First-principles data

WC gives ordered Mg₀.₇₅Zn₀.₂₅O in P4/mmm, no. 123 a theoretical minimum direct band gap of 3.517 eV.

PBE gives HfVCrN3 in P3m1 (at 4.5 GPa) a net magnetic moment μ of 0.38 μ_B/atom.